Relaxed structures from a DFT study of the reaction C8H17S* + H2O → OctSH + OH* at a full inhibitor layer of 1-octanethiol (bound by OctSH → C8H17S* + ½ H2; 6.1 per nm²) on bare Cu(111)

They can include metastable forms and reference structures, such as a clean host or a free molecule. Learned potentials proposed many of the starting structures, and made any amorphous part.

A slab (C72Cu108H153S9), relaxed in r2SCAN+rVV10 with the first 54 atoms held:
342
Lattice="13.0813 0 0 -6.5407 11.3288 0 0 0 35" pbc="T T F"
Cu 2.907 0 6
Cu 7.267 0 6
Cu 11.628 0 6
Cu 0.727 1.259 6
Cu 5.087 1.259 6
Cu 9.448 1.259 6
Cu -1.454 2.518 6
Cu 2.907 2.518 6
Cu 7.267 2.518 6
Cu 0.727 3.776 6
Cu 5.087 3.776 6
Cu 9.448 3.776 6
Cu -1.454 5.035 6
Cu 2.907 5.035 6
Cu 7.267 5.035 6
Cu -3.634 6.294 6
Cu 0.727 6.294 6
Cu 5.087 6.294 6
Cu -1.454 7.553 6
Cu 2.907 7.553 6
Cu 7.267 7.553 6
Cu -3.634 8.811 6
Cu 0.727 8.811 6
Cu 5.087 8.811 6
Cu -5.814 10.07 6
Cu -1.453 10.07 6
Cu 2.907 10.07 6
Cu 1.454 0 8.055
Cu 5.814 0 8.055
Cu 10.174 0 8.055
Cu -0.727 1.259 8.055
Cu 3.634 1.259 8.055
Cu 7.994 1.259 8.055
Cu 1.454 2.518 8.055
Cu 5.814 2.518 8.055
Cu 10.174 2.518 8.055
Cu -0.727 3.776 8.055
Cu 3.634 3.776 8.055
Cu 7.994 3.776 8.055
Cu -2.907 5.035 8.055
Cu 1.454 5.035 8.055
Cu 5.814 5.035 8.055
Cu -0.727 6.294 8.055
Cu 3.634 6.294 8.055
Cu 7.994 6.294 8.055
Cu -2.907 7.553 8.055
Cu 1.454 7.553 8.055
Cu 5.814 7.553 8.055
Cu -5.087 8.811 8.055
Cu -0.727 8.811 8.055
Cu 3.634 8.811 8.055
Cu -2.907 10.07 8.055
Cu 1.454 10.07 8.055
Cu 5.814 10.07 8.055
Cu 2.168 1.249 10.131
Cu 6.528 1.249 10.132
Cu 10.889 1.249 10.132
Cu -0.004 2.516 10.091
Cu 4.357 2.516 10.091
Cu 8.717 2.516 10.092
Cu 2.178 3.757 10.095
Cu 6.539 3.756 10.096
Cu 10.9 3.756 10.098
Cu -0.016 5.025 10.135
Cu 4.346 5.025 10.133
Cu 8.706 5.024 10.134
Cu -2.184 6.291 10.093
Cu 2.176 6.291 10.094
Cu 6.537 6.291 10.093
Cu -0.002 7.534 10.095
Cu 4.358 7.534 10.094
Cu 8.719 7.535 10.094
Cu -2.195 8.802 10.134
Cu 2.165 8.802 10.134
Cu 6.526 8.802 10.134
Cu -4.364 10.069 10.095
Cu -0.004 10.069 10.095
Cu 4.357 10.069 10.094
Cu -2.182 11.31 10.093
Cu 2.178 11.309 10.093
Cu 6.539 11.309 10.092
Cu 0.74 1.251 12.138
Cu 5.099 1.253 12.141
Cu 9.461 1.252 12.139
Cu 2.918 2.553 12.146
Cu 7.279 2.552 12.149
Cu 0.734 3.716 12.143
Cu 5.096 3.718 12.145
Cu 9.456 3.717 12.146
Cu 2.912 5.026 12.149
Cu -3.629 6.337 12.141
Cu 0.732 6.334 12.146
Cu 5.092 6.336 12.143
Cu -1.449 7.495 12.143
Cu 2.911 7.495 12.144
Cu 7.272 7.496 12.142
Cu -3.629 8.808 12.15
Cu 5.092 8.807 12.149
Cu -5.805 10.113 12.146
Cu -1.445 10.114 12.145
Cu 2.915 10.113 12.145
Cu -3.623 11.28 12.149
Cu 0.738 11.279 12.149
Cu 5.098 11.277 12.147
Cu -1.442 2.55 12.151
Cu -1.451 5.025 12.153
Cu 7.272 5.026 12.15
Cu 0.731 8.807 12.15
S 7.976 1.248 13.923
S 12.337 1.243 13.922
S 3.609 1.253 13.923
S 1.382 5.017 13.909
S 5.737 5.025 13.91
S 10.09 5.026 13.911
S -0.804 8.801 13.91
S 3.56 8.801 13.91
S 7.92 8.797 13.911
H 1.082 0.35 15.216
H 9.8 0.347 15.214
H 5.437 0.35 15.209
H 1.079 2.12 15.227
H 5.439 2.12 15.226
H 9.805 2.117 15.226
C 0.45 1.233 15.339
C 4.808 1.235 15.337
C 9.172 1.233 15.338
H -1.247 4.09 15.282
H 3.119 4.089 15.292
H 7.478 4.096 15.288
H -1.203 5.861 15.289
H 3.163 5.859 15.291
H 7.519 5.867 15.293
H -3.387 7.913 15.279
H 0.976 7.922 15.275
H 5.335 7.915 15.275
H -3.405 9.684 15.294
H 0.951 9.693 15.293
H 5.315 9.686 15.296
C -1.86 4.992 15.374
C 2.506 4.991 15.378
C 6.863 4.996 15.378
C -4.031 8.792 15.375
C 0.328 8.797 15.373
C 4.69 8.792 15.375
H 3.401 0.344 16.687
H 12.122 0.345 16.69
H 7.759 0.351 16.689
C -0.305 1.224 16.653
C 4.055 1.223 16.652
C 8.417 1.227 16.653
H -0.971 2.095 16.694
H 3.389 2.093 16.696
H 7.756 2.101 16.695
H 0.991 4.16 16.652
H 5.355 4.156 16.653
H 9.715 4.151 16.651
C -2.681 5.008 16.65
C 1.681 5.012 16.652
C 6.04 5.012 16.652
H -3.318 5.901 16.659
H 1.049 5.909 16.658
H 5.403 5.905 16.659
H -1.129 7.882 16.655
H 3.231 7.877 16.655
H 7.587 7.884 16.656
C -4.851 8.773 16.652
C -0.49 8.774 16.65
C 3.87 8.768 16.651
H -5.53 9.634 16.659
H -1.174 9.632 16.659
H 3.187 9.627 16.659
H 1.28 0.358 17.837
H 5.64 0.354 17.834
H 9.998 0.351 17.835
H 1.267 2.108 17.84
H 5.629 2.104 17.838
H 9.994 2.102 17.84
C 0.613 1.228 17.873
C 4.974 1.225 17.871
C 9.335 1.225 17.872
H -1.192 4.084 17.907
H 3.164 4.081 17.91
H 7.529 4.089 17.909
C -1.826 4.98 17.912
C 2.534 4.98 17.914
C 6.894 4.985 17.914
H -1.135 5.832 17.909
H 3.229 5.83 17.912
H 7.585 5.838 17.911
H -3.309 7.931 17.904
H 1.056 7.939 17.902
H 5.415 7.933 17.904
C -3.993 8.789 17.912
C 0.368 8.794 17.91
C 4.728 8.788 17.911
H -3.352 9.68 17.909
H 1.005 9.688 17.908
H 5.365 9.682 17.908
H 3.539 0.339 19.205
H 7.896 0.345 19.205
H 12.259 0.342 19.206
C -0.164 1.22 19.182
C 4.197 1.217 19.18
C 8.558 1.221 19.181
H -0.835 2.089 19.209
H 3.526 2.086 19.207
H 7.89 2.092 19.208
H 1.003 4.16 19.186
H 5.367 4.158 19.185
H 9.728 4.154 19.184
C -2.66 5.005 19.186
C 1.7 5.009 19.188
C 6.06 5.009 19.188
H -3.294 5.902 19.187
H 1.069 5.908 19.189
H 5.426 5.906 19.19
H -1.099 7.871 19.187
H 3.261 7.867 19.189
H 7.617 7.874 19.189
C -4.825 8.767 19.188
C -0.464 8.767 19.186
C 3.896 8.762 19.187
H -5.513 9.622 19.188
H -1.156 9.619 19.187
H 3.204 9.615 19.187
H 10.103 0.349 20.403
H 1.384 0.354 20.404
H 5.745 0.351 20.403
C 0.716 1.224 20.425
C 5.077 1.222 20.423
C 9.437 1.222 20.424
H 1.373 2.103 20.405
H 5.734 2.101 20.403
H 10.097 2.099 20.405
H -1.192 4.078 20.456
H 3.165 4.076 20.457
H 7.528 4.08 20.457
C -1.824 4.975 20.458
C 2.535 4.975 20.46
C 6.896 4.978 20.459
H -1.128 5.824 20.456
H 3.234 5.823 20.459
H 7.592 5.827 20.459
H -3.295 7.938 20.454
H 1.069 7.942 20.453
H 5.428 7.939 20.455
C -3.986 8.791 20.458
C 0.375 8.793 20.456
C 4.734 8.79 20.457
H -3.349 9.685 20.456
H 1.009 9.689 20.455
H 5.369 9.686 20.454
H 3.619 0.34 21.737
H 7.977 0.342 21.738
H 12.339 0.341 21.738
C -0.083 1.219 21.721
C 4.279 1.217 21.719
C 8.639 1.218 21.72
H -0.752 2.089 21.74
H 3.609 2.087 21.737
H 7.971 2.09 21.738
H 1.012 4.155 21.741
H 5.373 4.155 21.741
H 9.734 4.153 21.74
C -2.654 5.004 21.734
C 1.706 5.005 21.736
C 6.067 5.006 21.736
H -3.287 5.901 21.739
H 1.074 5.903 21.74
H 5.434 5.903 21.741
H -1.088 7.87 21.738
H 3.272 7.868 21.741
H 7.631 7.87 21.741
C -4.814 8.765 21.736
C -0.453 8.765 21.734
C 3.907 8.764 21.735
H -5.504 9.619 21.742
H -1.144 9.618 21.741
H 3.215 9.616 21.741
H 5.813 0.352 22.949
H 10.172 0.351 22.95
H 5.804 2.099 22.949
H 1.451 0.351 22.951
C 0.785 1.222 22.973
C 5.146 1.222 22.971
C 9.506 1.221 22.972
H 1.443 2.098 22.952
H 10.165 2.098 22.951
H -1.171 4.083 22.984
H 3.188 4.082 22.986
H 7.549 4.082 22.985
C -1.805 4.977 22.999
C 2.554 4.977 23.001
C 6.915 4.977 23
H -1.113 5.827 22.984
H 3.247 5.826 22.987
H 7.608 5.827 22.987
H -3.275 7.937 22.984
H 1.087 7.938 22.982
H 5.447 7.938 22.984
C -3.964 8.789 22.999
C 0.397 8.79 22.997
C 4.757 8.79 22.998
H -3.327 9.681 22.984
H 1.034 9.682 22.983
H 5.393 9.683 22.983
H 3.698 0.334 24.324
H 8.057 0.334 24.325
H 12.417 0.334 24.325
C -0.022 1.217 24.264
C 4.34 1.218 24.262
C 8.699 1.218 24.263
H -0.673 2.094 24.326
H 3.688 2.095 24.323
H 8.048 2.095 24.324
H 1.064 4.14 24.339
H 5.424 4.142 24.338
H 9.786 4.141 24.337
C -2.625 5.002 24.281
C 1.735 5.002 24.283
C 6.096 5.003 24.283
H -3.244 5.902 24.337
H 1.116 5.902 24.338
H 5.478 5.903 24.339
H -1.044 7.868 24.336
H 3.317 7.869 24.338
H 7.677 7.868 24.338
C -4.783 8.766 24.282
C -0.422 8.766 24.281
C 3.939 8.767 24.282
H -5.451 9.629 24.339
H -1.09 9.629 24.337
H 3.27 9.631 24.338
H 0.627 1.22 25.142
H 4.989 1.222 25.14
H 9.348 1.221 25.141
H -1.983 4.984 25.165
H 2.376 4.984 25.167
H 6.737 4.983 25.167
H -4.141 8.782 25.166
H 0.22 8.781 25.164
H 4.581 8.784 25.165

A slab (C64Cu108H137OS8), relaxed in r2SCAN+rVV10 with the first 54 atoms held:
318
Lattice="13.0813 0 0 -6.5407 11.3288 0 0 0 35" pbc="T T F"
Cu 2.907 0 6
Cu 7.267 0 6
Cu 11.628 0 6
Cu 0.727 1.259 6
Cu 5.087 1.259 6
Cu 9.448 1.259 6
Cu -1.454 2.518 6
Cu 2.907 2.518 6
Cu 7.267 2.518 6
Cu 0.727 3.776 6
Cu 5.087 3.776 6
Cu 9.448 3.776 6
Cu -1.454 5.035 6
Cu 2.907 5.035 6
Cu 7.267 5.035 6
Cu -3.634 6.294 6
Cu 0.727 6.294 6
Cu 5.087 6.294 6
Cu -1.454 7.553 6
Cu 2.907 7.553 6
Cu 7.267 7.553 6
Cu -3.634 8.811 6
Cu 0.727 8.811 6
Cu 5.087 8.811 6
Cu -5.814 10.07 6
Cu -1.453 10.07 6
Cu 2.907 10.07 6
Cu 1.454 0 8.055
Cu 5.814 0 8.055
Cu 10.174 0 8.055
Cu -0.727 1.259 8.055
Cu 3.634 1.259 8.055
Cu 7.994 1.259 8.055
Cu 1.454 2.518 8.055
Cu 5.814 2.518 8.055
Cu 10.174 2.518 8.055
Cu -0.727 3.776 8.055
Cu 3.634 3.776 8.055
Cu 7.994 3.776 8.055
Cu -2.907 5.035 8.055
Cu 1.454 5.035 8.055
Cu 5.814 5.035 8.055
Cu -0.727 6.294 8.055
Cu 3.634 6.294 8.055
Cu 7.994 6.294 8.055
Cu -2.907 7.553 8.055
Cu 1.454 7.553 8.055
Cu 5.814 7.553 8.055
Cu -5.087 8.811 8.055
Cu -0.727 8.811 8.055
Cu 3.634 8.811 8.055
Cu -2.907 10.07 8.055
Cu 1.454 10.07 8.055
Cu 5.814 10.07 8.055
Cu 2.152 1.249 10.103
Cu 6.537 1.248 10.086
Cu 10.885 1.248 10.094
Cu -0.008 2.507 10.12
Cu 4.348 2.524 10.105
Cu 8.706 2.525 10.108
Cu 6.54 3.749 10.103
Cu 10.9 3.748 10.101
Cu 2.176 3.757 10.088
Cu -0.016 5.028 10.129
Cu 4.351 5.031 10.13
Cu 8.709 5.029 10.131
Cu -2.183 6.287 10.091
Cu 2.178 6.287 10.097
Cu 6.541 6.289 10.093
Cu 0.003 7.536 10.095
Cu 4.359 7.539 10.092
Cu 8.72 7.538 10.096
Cu -2.191 8.796 10.131
Cu 2.166 8.798 10.131
Cu 6.522 8.8 10.129
Cu -4.366 10.067 10.087
Cu -0.002 10.075 10.103
Cu 4.358 10.077 10.099
Cu -2.192 11.301 10.107
Cu 2.166 11.3 10.111
Cu 6.534 11.318 10.123
Cu 5.087 1.251 12.073
Cu 9.44 1.252 12.086
Cu 2.933 2.537 12.137
Cu 0.714 3.728 12.13
Cu -1.466 5.012 12.145
Cu 2.907 5.011 12.145
Cu 7.263 5.01 12.144
Cu -3.634 6.343 12.138
Cu 0.726 6.338 12.149
Cu 5.09 6.349 12.132
Cu -1.451 7.484 12.128
Cu 2.907 7.488 12.136
Cu 7.268 7.492 12.143
Cu -3.635 8.822 12.143
Cu 0.722 8.823 12.144
Cu 5.074 8.821 12.144
Cu -5.826 10.104 12.135
Cu -3.608 11.296 12.136
Cu 0.698 1.253 12.195
Cu -1.447 2.526 12.176
Cu 7.283 2.51 12.191
Cu 5.085 3.705 12.161
Cu 9.438 3.703 12.157
Cu -1.457 10.126 12.165
Cu 2.897 10.129 12.161
Cu 0.742 11.324 12.192
Cu 5.094 11.308 12.175
O 2.295 1.253 13.533
S 1.372 5.025 13.903
S 10.057 5.047 13.9
S 5.706 5.06 13.892
S -0.831 8.774 13.894
S 3.516 8.789 13.902
S 7.906 8.813 13.902
S 6.898 1.256 14.041
S 11.556 1.254 14.04
H 2.499 1.265 14.474
H 0.414 0.386 15.207
H 8.835 0.39 15.222
H 0.407 2.164 15.186
H 8.834 2.154 15.199
H -1.225 4.19 15.247
H 7.48 4.156 15.239
H -1.248 5.963 15.242
H 0.938 9.733 15.207
H 5.324 9.689 15.209
C -0.211 1.274 15.34
H 3.164 4.223 15.303
C 6.844 5.037 15.349
C -1.868 5.068 15.344
H 7.475 5.927 15.269
H 3.112 5.99 15.254
H -3.398 7.924 15.262
H 5.307 7.916 15.253
H 0.962 7.963 15.273
C 0.318 8.843 15.34
C 4.685 8.812 15.336
H -3.383 9.692 15.255
C 8.205 1.274 15.355
C 2.502 5.09 15.368
C -4.026 8.814 15.354
H 5.412 4.11 16.645
C 6.041 5.008 16.634
C -2.667 5.056 16.633
C 1.685 5.097 16.645
H -3.357 5.909 16.642
H 1.025 5.973 16.65
C -4.829 8.827 16.64
C -0.475 8.885 16.631
C 3.898 8.856 16.631
H -5.5 9.694 16.638
H -1.116 9.775 16.631
H 3.278 9.761 16.643
C 7.522 1.291 16.712
C 12.185 1.287 16.694
H 1.023 4.223 16.655
H 9.785 4.158 16.657
H 5.353 5.862 16.653
H 7.602 7.945 16.67
H -1.152 8.023 16.67
H 3.199 8.011 16.661
H 6.862 0.419 16.793
H 11.527 0.412 16.771
H 6.867 2.168 16.774
H 11.525 2.16 16.753
H 0.729 0.424 17.827
H 9.153 0.424 17.834
H 0.722 2.179 17.815
H 9.155 2.174 17.819
H 1.102 9.744 17.829
H 5.486 9.668 17.846
C 0.068 1.299 17.876
C 8.494 1.301 17.888
H -1.097 4.249 17.874
H 3.203 4.213 17.894
H 7.62 4.191 17.858
C 6.92 5.035 17.881
C -1.791 5.099 17.881
C 2.55 5.095 17.901
H 7.542 5.939 17.871
H -1.161 5.998 17.86
H 3.22 5.964 17.888
H 5.404 7.919 17.86
H -3.271 8.003 17.883
H 1.049 7.995 17.869
C 4.784 8.825 17.872
C -3.953 8.863 17.887
C 0.414 8.89 17.871
H -3.314 9.754 17.861
H 11.742 0.428 19.246
C -0.68 1.305 19.203
C 7.766 1.313 19.227
H 11.734 2.177 19.234
H 5.499 4.079 19.184
H 1.05 4.244 19.185
H 9.848 4.177 19.18
C 6.109 4.992 19.17
C -2.608 5.079 19.166
C 1.725 5.108 19.181
H 5.395 5.825 19.177
H -3.31 5.924 19.163
H 1.074 5.992 19.184
H 3.263 8.039 19.175
H 7.669 7.969 19.191
H -1.09 8.099 19.188
C -4.769 8.858 19.173
C -0.387 8.942 19.165
C 3.976 8.873 19.162
H -5.452 9.716 19.172
H -1.01 9.846 19.17
H 3.364 9.785 19.17
H 7.103 0.439 19.284
H 7.107 2.19 19.271
H 0.887 0.446 20.407
H 9.356 0.444 20.392
C 0.22 1.318 20.43
C 8.693 1.319 20.434
H 0.875 2.199 20.399
H 9.357 2.193 20.383
H 3.214 4.207 20.447
H 7.681 4.219 20.422
H -1.063 4.282 20.432
C 6.964 5.05 20.428
C -1.762 5.128 20.429
C 2.57 5.096 20.447
H -1.134 6.029 20.415
H 3.252 5.956 20.437
H 7.572 5.964 20.412
H 5.447 7.92 20.412
H -3.227 8.037 20.43
H 1.097 8.007 20.41
C 4.83 8.828 20.422
C -3.917 8.891 20.435
C 0.476 8.912 20.418
H 5.538 9.667 20.413
H -3.283 9.786 20.424
H 1.18 9.754 20.399
C -0.57 1.318 21.732
H -1.241 2.189 21.748
H 5.548 4.092 21.738
H 9.867 4.206 21.722
H 1.063 4.262 21.738
C 6.152 5.009 21.715
C -2.585 5.106 21.71
C 1.745 5.122 21.726
H 5.433 5.838 21.719
H -3.282 5.954 21.711
H 1.099 6.01 21.726
H 3.306 8.032 21.717
H 7.703 7.977 21.724
H -1.04 8.116 21.722
C -4.737 8.868 21.718
C 4.013 8.871 21.705
C -0.332 8.955 21.708
H -5.424 9.724 21.727
H 3.394 9.778 21.711
H -0.95 9.863 21.722
H 11.852 0.44 21.755
H 7.288 0.452 21.814
C 7.949 1.327 21.763
H 7.29 2.204 21.806
H 9.539 0.458 22.919
H 9.538 2.204 22.913
H -1.099 6.038 22.95
H 7.626 5.987 22.933
H 5.495 7.935 22.947
H 1.158 8.012 22.934
H 1.229 9.755 22.949
H 0.968 0.459 22.963
C 0.3 1.33 22.981
C 8.877 1.331 22.971
H 0.955 2.21 22.956
H 3.228 4.219 22.991
H 7.722 4.245 22.967
H -1.044 4.293 22.965
C -1.735 5.145 22.973
C 2.593 5.113 22.991
C 7.012 5.08 22.97
H 3.283 5.965 22.964
H -3.191 8.041 22.957
C 4.866 8.834 22.966
C -3.886 8.89 22.98
C 0.531 8.91 22.962
H 5.563 9.68 22.952
H -3.256 9.787 22.973
H 11.928 0.442 24.324
C -0.515 1.328 24.267
C 8.133 1.336 24.298
H -1.169 2.203 24.316
H 5.596 4.154 24.328
H 9.914 4.228 24.322
H 1.105 4.296 24.345
C -2.552 5.13 24.257
C 6.203 5.061 24.259
C 1.772 5.16 24.272
H 5.521 5.914 24.309
H -3.227 5.988 24.305
H 1.147 6.057 24.308
H 7.756 7.946 24.305
H 3.373 8.008 24.309
H -0.948 8.068 24.31
C -4.704 8.846 24.263
C -0.278 8.931 24.251
C 4.052 8.864 24.251
H -5.375 9.706 24.333
H -0.899 9.829 24.311
H 3.44 9.768 24.31
H 7.494 0.454 24.392
H 7.491 2.217 24.385
H 8.821 1.34 25.146
H 6.849 5.098 25.138
H -1.909 5.159 25.139
H -4.063 8.85 25.147
H 4.696 8.839 25.133
H 0.369 8.912 25.131
H 0.123 1.337 25.152
H 2.411 5.164 25.157

A slab (C64Cu108H137OS8), relaxed in r2SCAN+rVV10 with the first 54 atoms held:
318
Lattice="13.0813 0 0 -6.5407 11.3288 0 0 0 35" pbc="T T F"
Cu 2.907 0 6
Cu 7.267 0 6
Cu 11.628 0 6
Cu 0.727 1.259 6
Cu 5.087 1.259 6
Cu 9.448 1.259 6
Cu -1.454 2.518 6
Cu 2.907 2.518 6
Cu 7.267 2.518 6
Cu 0.727 3.776 6
Cu 5.087 3.776 6
Cu 9.448 3.776 6
Cu -1.454 5.035 6
Cu 2.907 5.035 6
Cu 7.267 5.035 6
Cu -3.634 6.294 6
Cu 0.727 6.294 6
Cu 5.087 6.294 6
Cu -1.454 7.552 6
Cu 2.907 7.552 6
Cu 7.267 7.552 6
Cu -3.634 8.811 6
Cu 0.727 8.811 6
Cu 5.087 8.811 6
Cu -5.814 10.07 6
Cu -1.454 10.07 6
Cu 2.907 10.07 6
Cu 1.454 0 8.056
Cu 5.814 0 8.056
Cu 10.174 0 8.056
Cu -0.727 1.259 8.056
Cu 3.634 1.259 8.056
Cu 7.994 1.259 8.056
Cu 1.454 2.518 8.056
Cu 5.814 2.518 8.056
Cu 10.174 2.518 8.056
Cu -0.727 3.776 8.056
Cu 3.634 3.776 8.056
Cu 7.994 3.776 8.056
Cu -2.907 5.035 8.056
Cu 1.454 5.035 8.056
Cu 5.814 5.035 8.056
Cu -0.727 6.294 8.056
Cu 3.634 6.294 8.056
Cu 7.994 6.294 8.056
Cu -2.907 7.552 8.056
Cu 1.454 7.552 8.056
Cu 5.814 7.552 8.056
Cu -5.087 8.811 8.056
Cu -0.727 8.811 8.056
Cu 3.634 8.811 8.056
Cu -2.907 10.07 8.056
Cu 1.454 10.07 8.056
Cu 5.814 10.07 8.056
Cu 2.157 1.249 10.127
Cu 6.525 1.249 10.124
Cu 10.899 1.249 10.109
Cu -0.009 2.522 10.089
Cu 4.352 2.514 10.106
Cu 8.71 2.522 10.1
Cu 6.544 3.744 10.105
Cu 2.18 3.752 10.101
Cu 10.902 3.756 10.097
Cu -0.013 5.031 10.131
Cu 4.349 5.026 10.127
Cu 8.71 5.027 10.133
Cu -2.182 6.292 10.092
Cu 2.178 6.29 10.095
Cu 6.541 6.286 10.094
Cu 0.003 7.539 10.095
Cu 4.36 7.534 10.093
Cu 8.722 7.535 10.095
Cu -2.192 8.802 10.128
Cu 2.169 8.799 10.133
Cu 6.526 8.796 10.13
Cu -4.362 10.073 10.099
Cu 0.002 10.081 10.104
Cu 4.359 10.069 10.096
Cu -2.187 11.312 10.107
Cu 2.17 11.303 10.103
Cu 6.535 11.303 10.092
Cu 0.689 1.253 12.121
Cu 5.117 1.252 12.122
Cu 9.466 1.25 12.086
Cu 0.722 3.721 12.139
Cu 5.092 3.719 12.134
Cu -1.45 5.024 12.144
Cu 2.91 5.018 12.147
Cu 7.275 5.009 12.148
Cu -3.627 6.34 12.142
Cu 0.733 6.342 12.145
Cu 5.095 6.337 12.137
Cu -1.446 7.496 12.137
Cu 2.913 7.493 12.14
Cu 7.274 7.49 12.143
Cu -3.63 8.816 12.146
Cu 0.736 8.825 12.146
Cu 5.09 8.81 12.143
Cu -5.818 10.11 12.142
Cu -1.448 10.112 12.137
Cu -1.45 2.544 12.168
Cu 2.878 2.547 12.16
Cu 7.303 2.513 12.202
Cu 9.454 3.704 12.15
Cu 2.913 10.126 12.155
Cu -3.663 11.284 12.158
Cu 0.762 11.32 12.201
Cu 5.091 11.287 12.166
O 3.646 1.247 13.516
S 1.38 5.021 13.905
S 5.718 5.022 13.897
S 10.094 5.037 13.898
S -0.816 8.808 13.898
S 3.559 8.788 13.901
S 7.923 8.805 13.907
S 12.217 1.25 13.981
S 7.21 1.253 14.095
H 3.969 1.24 14.425
H 1.152 0.358 14.994
H 9.279 0.366 15.018
H 1.152 2.136 14.996
H 9.28 2.137 15.016
C 0.546 1.247 15.191
C 8.674 1.252 15.232
H 7.519 4.102 15.201
H -1.223 5.969 15.243
H 5.332 7.847 15.233
H 0.992 9.728 15.192
H 3.147 4.123 15.282
H -1.202 4.195 15.269
C 6.869 4.969 15.344
H 3.16 5.891 15.269
H 7.481 5.874 15.288
H -3.363 7.937 15.255
H 0.962 7.957 15.272
C 4.715 8.743 15.344
C 0.347 8.858 15.337
H 5.361 9.62 15.256
H -3.379 9.705 15.266
C 2.516 5.012 15.366
C -1.845 5.075 15.351
C -4.007 8.814 15.356
C -0.045 1.245 16.588
H 5.5 3.951 16.641
H 9.78 4.193 16.65
C 6.074 4.886 16.633
C 1.705 5.025 16.646
C -2.655 5.079 16.632
H -3.33 5.943 16.636
H 3.237 7.885 16.644
C 3.916 8.746 16.632
C -4.806 8.802 16.644
C -0.437 8.934 16.633
H -1.02 9.864 16.646
H 12.383 0.369 16.696
C 8.153 1.254 16.661
H -0.702 2.118 16.696
H 1.027 4.164 16.655
H 5.337 5.697 16.658
H 1.062 5.914 16.658
H 7.637 7.91 16.666
H -1.166 8.116 16.665
H 3.275 9.635 16.654
H -5.488 9.66 16.656
H 7.504 0.381 16.803
H 7.506 2.129 16.801
H 1.637 0.372 17.633
H 9.886 0.378 17.62
H 1.631 2.128 17.634
H 9.887 2.13 17.619
C 0.981 1.248 17.717
C 9.235 1.254 17.739
H 1.2 9.667 17.836
H 3.227 4.122 17.88
H -1.103 4.243 17.873
H 7.707 4.17 17.851
C 2.576 5.006 17.897
C 6.951 4.963 17.879
C -1.785 5.103 17.884
H 3.249 5.872 17.888
H 7.51 5.908 17.875
H -1.145 5.994 17.872
H 5.431 7.824 17.863
H 1.02 7.927 17.863
H -3.244 7.969 17.875
C 4.797 8.72 17.877
C -3.922 8.831 17.887
C 0.452 8.866 17.871
H 5.485 9.575 17.857
H -3.278 9.72 17.861
H 12.705 0.368 19.13
C 0.283 1.246 19.072
C 8.618 1.256 19.133
H -0.386 2.116 19.128
H 7.961 0.381 19.231
H 7.959 2.13 19.229
H 5.607 3.898 19.178
H 1.099 4.135 19.194
H 9.846 4.18 19.174
C 6.146 4.855 19.167
C 1.758 5.012 19.181
C -2.605 5.079 19.166
H 5.372 5.633 19.176
H -3.301 5.928 19.171
H 1.091 5.883 19.182
H 3.285 7.91 19.178
H 7.693 7.946 19.189
H -1.109 8.182 19.182
C -4.729 8.824 19.178
C 3.987 8.754 19.165
C -0.343 8.967 19.166
H -5.397 9.695 19.192
H 3.362 9.657 19.173
H -0.892 9.919 19.18
H 1.871 0.379 20.247
H 10.277 0.385 20.205
H 1.861 2.134 20.244
H 10.271 2.136 20.206
C 1.207 1.253 20.281
C 9.616 1.258 20.284
H 3.288 4.162 20.437
H 7.766 4.197 20.422
H -1.054 4.266 20.415
C 2.611 5.026 20.441
C 6.992 4.973 20.427
C -1.754 5.112 20.427
H 3.262 5.91 20.427
H 7.533 5.929 20.413
H -1.127 6.014 20.42
H 5.466 7.814 20.414
H -3.207 7.947 20.418
H 1.064 7.908 20.403
C 4.845 8.721 20.421
C -3.868 8.823 20.433
C 0.514 8.859 20.42
H 1.281 9.643 20.408
H 5.551 9.562 20.401
H -3.202 9.696 20.421
H 12.846 0.372 21.61
C 0.425 1.25 21.588
C 8.927 1.255 21.643
H -0.247 2.119 21.607
H 8.271 0.377 21.713
H 8.262 2.127 21.713
H 5.645 3.915 21.732
H 1.156 4.131 21.75
H 9.904 4.16 21.729
C 6.183 4.873 21.713
C 1.794 5.024 21.725
C -2.567 5.072 21.713
H 5.408 5.65 21.718
H -3.281 5.906 21.722
H 1.106 5.879 21.721
H 3.32 7.943 21.727
H 7.727 7.956 21.724
H -1.056 8.171 21.72
C -4.678 8.82 21.721
C 4.039 8.772 21.71
C -0.287 8.954 21.711
H -5.329 9.704 21.744
H 3.433 9.688 21.723
H -0.832 9.907 21.733
H 1.954 0.385 22.829
H 10.55 0.391 22.758
C 1.289 1.257 22.841
C 9.885 1.26 22.826
H 1.943 2.137 22.827
H 10.538 2.139 22.761
H -0.992 4.292 22.946
H 7.586 5.946 22.934
H -1.09 6.035 22.939
H 3.289 5.962 22.948
H 5.514 7.807 22.937
H -3.165 7.911 22.942
H 1.131 7.891 22.924
H 5.622 9.55 22.934
H 3.339 4.217 22.982
H 7.798 4.213 22.967
C 7.034 4.999 22.97
C -1.703 5.126 22.966
C 2.652 5.071 22.983
C 4.906 8.72 22.961
C -3.816 8.792 22.976
C 0.573 8.834 22.962
H 1.331 9.624 22.954
H -3.141 9.656 22.969
C 0.456 1.254 24.117
H -0.185 0.369 24.164
C 9.163 1.253 24.166
H -0.199 2.128 24.159
H 8.528 0.368 24.264
H 8.515 2.129 24.267
H 5.686 3.977 24.329
H 1.224 4.173 24.348
H 9.995 4.162 24.33
C 6.227 4.925 24.258
C -2.504 5.084 24.259
C 1.838 5.074 24.27
H 5.486 5.728 24.306
H -3.207 5.92 24.317
H 1.164 5.934 24.309
H 3.403 7.942 24.321
H 7.795 7.912 24.309
H -0.964 8.099 24.309
C -4.625 8.782 24.264
C 4.109 8.774 24.256
C -0.227 8.905 24.255
H -5.254 9.673 24.34
H 3.531 9.699 24.323
H -0.77 9.851 24.33
H 1.082 1.261 25.012
H 9.863 1.257 25.004
H 6.869 5.01 25.137
H -1.853 5.135 25.135
H 4.763 8.726 25.13
H -3.979 8.755 25.144
H 0.421 8.822 25.131
H 2.483 5.115 25.15
